Computed values

Task: estimate the DD-PBE0 on HSE06 geometries result for the W(Al) defect in aluminium nitride (charge 0, spin 3/2, about Cs symmetry, nucleus: Al with 4 N at 1.87 to 1.90 Å, 3.1 Å from the atom with the most spin, mean of 2 alike) (remark: the ground state is unsure).
Answer: ²⁷Al quadrupolar coupling constant 3.61 MHz and N↑ − N↓ in the atom's Voronoi cell 0.010 electrons

Q: What does HSE06 give for the Tc(Al) defect in corundum (aluminum(III) oxide) (charge +1, spin 3/2, about C3 symmetry, nucleus: Al with 6 O at 1.84 to 1.99 Å, 3.56 Å from the atom with the most spin, mean of 3 alike)?
A: The ²⁷Al quadrupolar coupling constant is 2.73 MHz, the asymmetry parameter η is 0.49, the N↑ − N↓ in the atom's Voronoi cell is 0.004 electrons, the integrated s spin density inside the atomic PAW sphere is 0.001 electrons, the atomic p spin population ρp (PAW sphere) is 0.002 electrons and the d-orbital spin population in the atom's PAW sphere is 0.001 electrons.